Computed values

When a single Ir adatom on 1L-MoS2 (adsorbed without reacting with the surface) is calculated with rev-vdW-DF2 (remark: the same calculation in r2SCAN+rVV10 missed its lab check), the binding energy against the free atom (positive if bound) is 3.45 eV.

We ran r2SCAN+rVV10 on a single Ta adatom on 1L-WS2 (adsorbed without reacting with the surface) (remark: this method missed its lab check) and found that its binding energy against the free atom (positive if bound) is 2.35 eV.

When an individual Au atom on an uncovered AlN(10-10) substrate (adsorbed without reacting with the surface) is calculated with HSE06+D3(BJ)//r2SCAN+rVV10 (remark: the same calculation in r2SCAN+rVV10 missed its lab check), the binding energy against the free atom (positive if bound) is 2.19 eV.

When a single Ir adatom on bare GaN(10-10) (unreacted with the surface) is calculated with HSE06+D3(BJ)//r2SCAN+rVV10 (remark: the same calculation in r2SCAN+rVV10 missed its lab check), the binding energy against the free atom (positive if bound) is 3.56 eV.

We ran GGA-PBEsol on one Al atom adsorbed on Si(111) with each topmost Si atom capped by a single H (adsorbed without reacting with the surface) (remark: the same calculation in r2SCAN+rVV10 missed its lab check) and found that its binding energy against the free atom (positive if bound) is 1.37 eV.

We ran r2SCAN+rVV10 on a single W adatom on W(110) (unreacted with the surface) (remark: this method missed its lab check) and found that its binding energy against the free atom (positive if bound) is 6.90 eV.

When an individual Ta atom on an uncovered TaC(100) substrate (adsorbed without reacting with the surface) is calculated with GGA-PBEsol (remark: the same calculation in r2SCAN+rVV10 missed its lab check), the binding energy against the free atom (positive if bound) is 5.78 eV.

When a single Rh adatom on hydroxylated α-Al2O3(0001), with 15.3 bridging OH per nm² (unreacted with the surface) is calculated with r2SCAN+rVV10 (remark: this method missed its lab check), the binding energy against the free atom (positive if bound) is 1.11 eV.

We ran RPBE on an isolated gold adatom on Ru(0001) at full hydrogen coverage of the fcc hollows (adsorbed without reacting with the surface) (remark: the same calculation in r2SCAN+rVV10 missed its lab check; rests on an intact structure that is metastable against reacting with the surface) and found that its binding energy against the free atom (positive if bound) is 1.27 eV.

When an individual Ir atom on an uncovered RuAl(110) substrate (adsorbed without reacting with the surface) is calculated with r2SCAN+rVV10 (remark: this method missed its lab check; the program warned about an electronic state; the slab's magnetism may be an artefact), the binding energy against the free atom (positive if bound) is 6.06 eV.

We ran GGA-PBEsol on a lone iridium adatom on otherwise adsorbate-free β-Mo2N(001) (adsorbed without reacting with the surface) (remark: the same calculation in r2SCAN+rVV10 missed its lab check; rests on an intact structure that is metastable against reacting with the surface) and found that its binding energy against the free atom (positive if bound) is 7.21 eV.

When an isolated copper atom adsorbed on the graphene basal plane (adsorbed without reacting with the surface) is calculated with GGA-PBEsol (remark: the same calculation in r2SCAN+rVV10 missed its lab check), the binding energy against the free atom (positive if bound) is 0.55 eV.

When one Ag adatom on F/TiN(111) (θ_F = 1 ML, F on the sites of the next N layer) (adsorbed without reacting with the surface) is calculated with GGA-PBEsol (remark: the same calculation in r2SCAN+rVV10 missed its lab check; an idealized termination), the binding energy against the free atom (positive if bound) is 0.04 eV.

When a Co monomer on Cu(111) (adsorbed without reacting with the surface) is calculated with RPBE (remark: the same calculation in r2SCAN+rVV10 missed its lab check), the binding energy against the free atom (positive if bound) is 2.40 eV.

When a single Pt adatom on bare θ-TaN(0001), ending in Ta (unreacted with the surface) is calculated with r2SCAN+rVV10 (remark: this method missed its lab check; the program warned about an electronic state; the slab's magnetism may be an artefact), the binding energy against the free atom (positive if bound) is 7.51 eV.

We ran RPBE on an individual Ir atom on an uncovered ZrN(100) substrate (adsorbed without reacting with the surface) (remark: the same calculation in r2SCAN+rVV10 missed its lab check) and found that its binding energy against the free atom (positive if bound) is 4.83 eV.